Calculated properties

The (10-11) face of Si-XII (H-terminated 5.8 Å slab) was studied in PBEsol, where its distance between the film's outermost nuclei other than H equals 4.750 Å and its shortest distance between two atoms other than H equals 2.323 Å.

The (0001) face of lonsdaleite (C) (H-terminated 6.2 Å slab) was studied in r2SCAN, where its distance between the film's outermost nuclei other than H equals 4.648 Å and its shortest distance between two atoms other than H equals 1.527 Å.

Within r2SCAN, the (010) face of Si1 Sn1 [Imm2] (H-terminated 3.7 Å slab) is found to have a distance between the film's outermost nuclei other than H of 1.065 Å and a shortest distance between two atoms other than H of 2.589 Å.

The (110) face of Ge1 Sn1 [F-43m] (H-terminated 4.4 Å slab) was studied in PBE, where its distance between the film's outermost nuclei other than H equals 2.130 Å and its shortest distance between two atoms other than H equals 2.640 Å.